First-principles data

cubic perovskite CaHfO3 (Pm-3m), P = 6 GPa / rVV10 (remark: doubtful) / hole mass (harmonic mean over directions) 1.281 m_e
hexagonal CoNi3 intermetallic (P63/mmc) / DFT (PBEsol) / magnetic moment 0.93 μB per atom; vs measured: Co0.25Ni0.75 (alloy, Fm-3m): saturation moment per atom = 0.89 μB
trigonal GaAlN2 (gallium aluminum nitride) (P3m1), constrained to the InAlN2 lattice / DFT-LDA / electron effective mass 0.17 electron masses
trigonal Sn2SiGe3 (P3m1), (0001) biaxial strain, ε = +2% / PET-MAD-S 1.6 (machine-learned potential) / volume 27.1 Å³ per atom
hexagonal TaWMo2Se8 (tantalum tungsten molybdenum selenide) (P-6m2) / rVV10 (remark: doubtful: it includes the strain energy of another functional's geometry) / formation energy -0.56 eV per atom
beta-Si3N4 (P63/m), (10-10) biaxial strain, ε = -0.75% / HSE06@PBE / computed band gap 5.93 eV; vs measured: unstrained Si3N4 (amorphous): band gap = 5.0 eV (298 K)
hexagonal LuAuGe (lutetium gold germanide) (P63mc) / r2SCAN meta-GGA (remark: doubtful) / density of states within about 0.2 eV of the Fermi level 0.107 states/eV per atom
tetragonal Sr2NbPbO6 (strontium niobium lead oxide) (P4/mmm) / MACE-MPA-0 (machine-learned potential) / lowest optical phonon at the zone centre (negative if imaginary) -213.3 cm⁻¹
orthorhombic BaPbZr2O6 (barium lead zirconium oxide) (Pmm2) / DFT (PBEsol) / lowest optical phonon at the zone centre (negative if imaginary) 41.91 cm⁻¹
cubic Ba2PrSbO6 (Fm-3m), (110) biaxial strain, ε = +2.4% / SevenNet-l3i5 (machine-learned potential) / energy relative to the unstrained cell 11.29 meV/atom / mean in-plane stress, positive in tension 4.316 GPa
tetragonal CaHfNi2C2 (calcium hafnium nickel carbide) (P-4m2) / PET-OMat-S (machine-learned potential) / bulk modulus 126 GPa
monoclinic ZrGeSi2O8 (C2) / MACE-MPA-0+D3(BJ) (machine-learned potential) / formation energy -2.71 eV per atom
tetragonal PtNiAs (platinum nickel arsenide) (P4/nmm), constrained to the RhNiAs lattice / DFT (PBE) / density of states within about 0.2 eV of the Fermi level 0.623 states/eV per atom
cubic Ba2TiMnO6 (barium titanium manganese oxide) (Fm-3m) / DFT (PBEsol) (remark: not the ground state) / density 6.537 g/cm³ / mean distance to the nearest neighbour 2.105 Å / lattice constant a 7.836 Å / mean distance from the Ba site to its 12 nearest neighbours 2.770 Å
rhombohedral Cd2AsCl (R3m) / PBE+D3(BJ) (remark: without LO-TO splitting) / highest zone-center phonon 196 cm⁻¹
monoclinic GaAl3P2As2 (Pm) / HSE06 hybrid DFT / computed band gap 2.16 eV
Ga4N3As (P3m1), -3% uniaxial strain along [1-100] / GFN1-xTB (tight binding) / volume 15.4 Å³ per atom
cubic perovskite RbPbBr3 / MACE-MPA-0 (machine-learned potential) / formation energy -1.40 eV per atom
rhombohedral GaB3SbP3 (R3m) / DFT (PBEsol) / lattice constant a 7.000 Å / lattice constant c 8.493 Å / density 4.379 g/cm³ / mean distance to the nearest neighbour 2.085 Å
orthorhombic Si2GeO6 (C222), (001) biaxial strain, ε = +2% / r2SCAN meta-GGA / lattice constant a 5.222 Å / lattice constant b 9.205 Å / lattice constant c 5.515 Å / density 2.817 g/cm³ / mean distance to the nearest neighbour 1.628 Å / shortest distance from Ge to its first shell of neighbours 1.732 Å
monoclinic Ti2GeO6 (C2) / r2SCAN meta-GGA / density 2.975 g/cm³ / mean distance to the nearest neighbour 1.772 Å / lattice constant a 9.029 Å / lattice constant b 5.585 Å / lattice constant c 5.864 Å / β of the conventional cell 93.58 °
ScBiO2Se (I4mm) / DFT (PBEsol) / lattice constant a 3.723 Å / lattice constant c 11.77 Å / density 7.428 g/cm³ / mean distance to the nearest neighbour 2.348 Å
monoclinic HfSSe (P21/m), uniaxial strain ∥ [001]: +1.6% / SevenNet-l3i5+D3(BJ) (machine-learned potential) / volume 23.3 Å³ per atom
rock-salt CsCl, +2% equibiaxial strain in (001), other strain components zero / PET-OMAD-S (machine-learned potential) / energy relative to the unstrained cell 3.269 meV/atom / mean in-plane stress, positive in tension 0.590 GPa